First-principles data

Ti on the Si site at the (111) twin boundary in MnP-type NiSi (solute concentration at the boundary of 1 atom/1.14 nm²) was studied in r2SCAN (remark: not checked against measurements), where its segregation energy at the most stable site, relative to a substitutional site in bulk NiSi (negative = favorable segregation) equals -0.43 eV.